Simulation summary

Compound  Case  Theory  Remark  Common logarithm of the rate coefficient for the reverse process (per second) at 250 °C  log10 of the probability of reaction per gas-surface collision at 250 °C
amorphous SiO2 with 4.1 OH per nm²  reaction O-H* + GeCl4 → O-GeCl3* + HCl, 1.45 nm² cell, gas at 10 Pa  transition-state theory on r2SCAN+rVV10  this method missed its lab check on sticking probabilities; a higher saddle may lie on the way; one patch of a glass that a learned potential made; the slab has a lower form  5.9  -8.1